Calculated properties

GLLB-SC gives Ta₃VO₁₀ (tantalum vanadium oxide) (space group Pm) (+2% (001) biaxial strain, out-of-plane dimension fixed) a theoretical smallest direct gap of 2.802 eV.